Simulation summary

In5RhSc (P4/mmm), niobium substituting for scandium (Nb(Sc)), 1 out of 4 by DFT (PBEsol) => density of electronic states g(E) within roughly 0.4 eV on either side of the Fermi level 0.401 states/eV per atom
Sn3Ge7Si2 (C2), neutral germanium vacancy (V(Ge)) (site 4 of 6), supercell of 36 atoms by r2SCAN+SOC => density of electronic states g(E) within roughly 0.4 eV on either side of the Fermi level 0.162 states/eV per atom
body-centered cubic gold, substitutional rhodium impurity (Rh(Au)), 1 out of 32 by WC => density of electronic states g(E) within roughly 0.4 eV on either side of the Fermi level 0.356 states/eV per atom
LaCu3Ga4 (P4/mmm), neutral Ga-on-Cu antisite (8-fold site), 32-atom cell by r2SCAN meta-GGA => density of electronic states g(E) within roughly 0.4 eV on either side of the Fermi level 0.424 states/eV per atom
MoCoPt14 (P4/mmm), neutral Pt vacancy (site 5 of 5), 32-atom cell by optPBE-vdW => density of electronic states g(E) within roughly 0.4 eV on either side of the Fermi level 1.196 states/eV per atom, spin polarisation near the Fermi level -10.02 %, total spin magnetic moment of the cell 6.114 μB, max. atomic spin moment ms 2.046 μB
Al4CuNi3 (Im-3m), neutral aluminum vacancy (V(Al)), supercell of 32 atoms by vdW-DF2 => density of electronic states g(E) within roughly 0.4 eV on either side of the Fermi level 0.372 states/eV per atom
GaIr2LaGe (P4/nmm) by BLYP => density of electronic states g(E) within roughly 0.4 eV on either side of the Fermi level 0.576 states/eV per atom
GaIr3La2 (R-3m), neutral lanthanum vacancy (V(La)), supercell of 24 atoms by HSEsol => density of electronic states g(E) within roughly 0.4 eV on either side of the Fermi level 0.417 states/eV per atom
ordered BaGa1.5Al0.5 (Fmmm), potassium substituting for barium (K(Ba)) (next to 4 Al and 8 Ga), 1 out of 8 by r2SCAN meta-GGA => density of electronic states g(E) within roughly 0.4 eV on either side of the Fermi level 0.541 states/eV per atom
Sc6RuTe2 (P31m), P substituting for Te, 1 in 6 by DFT (PBEsol) => density of electronic states g(E) within roughly 0.4 eV on either side of the Fermi level 0.943 states/eV per atom
NbTiCN (I41md), tantalum substituting for niobium (Ta(Nb)), 1 out of 8 by vdW-DF3-opt1 => density of electronic states g(E) within roughly 0.4 eV on either side of the Fermi level 0.347 states/eV per atom
In2CuAu9 (P4/mmm), gallium substituting for gold (Ga(Au)) (site 4 of 4), 1 out of 18 by HSE06 hybrid DFT => density of electronic states g(E) within roughly 0.4 eV on either side of the Fermi level 0.230 states/eV per atom